First-principles data

monoclinic Ni<sub>4</sub>AuAgIn<sub>6</sub> (P2/m), neutral Ni vacancy defect (site 2 of 4), 36 atoms/cell | PBEsol | mean density of states in a window of roughly ±0.4 eV centred on E<sub>F</sub>: 0.471 states/eV per atom
tetragonal Pt<sub>12</sub>Pd<sub>3</sub>Ga (P4/mmm), neutral Pd vacancy defect (site 2 of 2), 32 atoms/cell | vdW-DF2 | mean density of states in a window of roughly ±0.4 eV centred on E<sub>F</sub>: 1.214 states/eV per atom
Ta4NbWP6 (Imm2), neutral phosphorus vacancy (next to 1 Nb and 5 Ta), 36 atoms/cell | r2SCAN | mean density of states in a window of roughly ±0.4 eV centred on E<sub>F</sub>: 0.338 states/eV per atom
monoclinic CaAg<sub>2</sub>IrF<sub>8</sub> (P2/m), neutral H interstitial, 36 atoms/cell | HSE06 | mean density of states in a window of roughly ±0.4 eV centred on E<sub>F</sub>: 0.016 states/eV per atom | total spin moment m<sub>s</sub> of the cell: 4 μB | highest spin magnetic moment among all atomic sites: 0.623 μB
orthorhombic Ca<sub>2</sub>Y<sub>4</sub>Ag<sub>3</sub> (Amm2) | rMS-RPBEl | mean density of states in a window of roughly ±0.4 eV centred on E<sub>F</sub>: 0.927 states/eV per atom
rhombohedral CaCuZnAl (R3m), neutral Ca-on-Al antisite defect, 32 atoms/cell | HSEsol | mean density of states in a window of roughly ±0.4 eV centred on E<sub>F</sub>: 0.344 states/eV per atom
hexagonal SrCo<sub>3</sub>Ge<sub>2</sub> (P6/mmm) | HSE06 | mean density of states in a window of roughly ±0.4 eV centred on E<sub>F</sub>: 0.354 states/eV per atom
SrRhAl4Si2 (P4/mmm), Ag substituting for Rh, 25% Ag | r2SCAN+SOC | mean density of states in a window of roughly ±0.4 eV centred on E<sub>F</sub>: 0.228 states/eV per atom
monoclinic Nb<sub>3</sub>W<sub>9</sub>S<sub>16</sub>Cl<sub>2</sub>Te<sub>6</sub> (Cm), large pair separation | r2SCAN | mean density of states in a window of roughly ±0.4 eV centred on E<sub>F</sub>: 0.221 states/eV per atom
orthorhombic Pd<sub>5</sub>CuSn<sub>2</sub> (Pbam), neutral Pd vacancy defect (site 3 of 3), 32 atoms/cell | r2SCAN+SOC | mean density of states in a window of roughly ±0.4 eV centred on E<sub>F</sub>: 0.364 states/eV per atom
hexagonal Mn<sub>2</sub>ZnC (P6<sub>3</sub>/mmc), neutral Mn-on-Zn antisite defect, 32 atoms/cell | PBEsol | mean density of states in a window of roughly ±0.4 eV centred on E<sub>F</sub>: 0.828 states/eV per atom | DOS spin polarization near E<sub>F</sub>: 13.65 % | total spin moment m<sub>s</sub> of the cell: 31.77 μB
Hf2NbSe2Te4 (P3m1), neutral Se vacancy (site 1 of 2), 36-atom cell | r2SCAN+D3(BJ) | mean density of states in a window of roughly ±0.4 eV centred on E<sub>F</sub>: 0.434 states/eV per atom
monoclinic Ca<sub>5</sub>Ag (C2/m) | optB88-vdW | mean density of states in a window of roughly ±0.4 eV centred on E<sub>F</sub>: 1.067 states/eV per atom
trigonal W<sub>3</sub>VS<sub>7</sub>Se (P3m1), neutral S vacancy defect (site 6 of 7), 36 atoms/cell | rVV10 | mean density of states in a window of roughly ±0.4 eV centred on E<sub>F</sub>: 0.191 states/eV per atom | DOS spin polarization near E<sub>F</sub>: -27.99 % | total spin moment m<sub>s</sub> of the cell: 2.477 μB | highest spin magnetic moment among all atomic sites: 0.758 μB
orthorhombic MgZrCo (Cmcm), neutral Co vacancy defect, 36 atoms/cell | PBEsol | mean density of states in a window of roughly ±0.4 eV centred on E<sub>F</sub>: 0.762 states/eV per atom
C40 tantalum digermanide, Ni incorporated on the Ge sublattice (site 2 of 2), doped with 5.56% nickel | r2SCAN+SOC | mean density of states in a window of roughly ±0.4 eV centred on E<sub>F</sub>: 0.314 states/eV per atom
bcc vanadium, Ag at a substitutional site, site fraction 1/54 | PBEsol | mean density of states in a window of roughly ±0.4 eV centred on E<sub>F</sub>: 1.491 states/eV per atom
MnAl6 (Cmcm), Li substituting for Mn, 1 in 4 | optPBE-vdW | mean density of states in a window of roughly ±0.4 eV centred on E<sub>F</sub>: 0.388 states/eV per atom
rhombohedral La<sub>2</sub>Rh<sub>3</sub>Al (R-3m), neutral La-on-Al antisite defect, 24 atoms/cell | PBEsol | mean density of states in a window of roughly ±0.4 eV centred on E<sub>F</sub>: 0.537 states/eV per atom
hexagonal ScRh<sub>6</sub>As<sub>4</sub> (P-6m2), neutral As vacancy defect (9-fold site), 33 atoms/cell | MS1 (remark: doubtful: the average over energy may be far from the value at the Fermi level itself, and can even change the other way) | mean density of states in a window of roughly ±0.4 eV centred on E<sub>F</sub>: 0.498 states/eV per atom
hexagonal Pt<sub>2</sub>Sn<sub>3</sub> (P6<sub>3</sub>/mmc), Sc incorporated on the Pt sublattice, doped with 8.33% scandium | PBEsol | mean density of states in a window of roughly ±0.4 eV centred on E<sub>F</sub>: 0.378 states/eV per atom
hexagonal MgCu<sub>2</sub> (P6<sub>3</sub>/mmc), Ag incorporated on the Mg sublattice, site fraction 1/12 | PBEsol | mean density of states in a window of roughly ±0.4 eV centred on E<sub>F</sub>: 0.369 states/eV per atom
hexagonal ScNi<sub>2</sub>Al<sub>3</sub> (P6<sub>3</sub>/mmc), neutral Al-on-Ni antisite defect, 48 atoms/cell | LDA | mean density of states in a window of roughly ±0.4 eV centred on E<sub>F</sub>: 0.449 states/eV per atom
monoclinic Pd<sub>7</sub>Au<sub>5</sub> (C2/m) | r2SCAN | mean density of states in a window of roughly ±0.4 eV centred on E<sub>F</sub>: 1.161 states/eV per atom
ScZn2Ga (P4/mmm), Sn substituting for Ga, 1 in 8 | r2SCAN+SOC | mean density of states in a window of roughly ±0.4 eV centred on E<sub>F</sub>: 0.477 states/eV per atom
Mg3Cu8In (Cm), neutral Cu-on-Mg antisite (next to 12 Cu, 1 In and 3 Mg), 36-atom cell | r2SCAN | mean density of states in a window of roughly ±0.4 eV centred on E<sub>F</sub>: 0.371 states/eV per atom
monoclinic SrAg<sub>5</sub>Al<sub>7</sub> (Cm), neutral H interstitial, 26 atoms/cell | HSE06 | mean density of states in a window of roughly ±0.4 eV centred on E<sub>F</sub>: 0.211 states/eV per atom
monoclinic Nb<sub>4</sub>Se<sub>3</sub>S<sub>3</sub> (Pm) | LDA | mean density of states in a window of roughly ±0.4 eV centred on E<sub>F</sub>: 0.501 states/eV per atom
orthorhombic SrCu<sub>2</sub>O<sub>3</sub> (Cmmm), Rb incorporated on the Sr sublattice, site fraction 1/6 | r2SCAN | mean density of states in a window of roughly ±0.4 eV centred on E<sub>F</sub>: 0.285 states/eV per atom
tetragonal Sc<sub>2</sub>TiN<sub>3</sub> (I4/mmm) | r2SCAN | mean density of states in a window of roughly ±0.4 eV centred on E<sub>F</sub>: 0.232 states/eV per atom
Pd7In3 (C2/m), neutral Pd vacancy (site 1 of 4), 30-atom cell | r2SCAN | mean density of states in a window of roughly ±0.4 eV centred on E<sub>F</sub>: 0.321 states/eV per atom
cubic Pt<sub>7</sub>Cu (Fm-3m), Sc incorporated on the Pt sublattice (next to 12 Pt), site fraction 1/28 | HSEsol | mean density of states in a window of roughly ±0.4 eV centred on E<sub>F</sub>: 0.719 states/eV per atom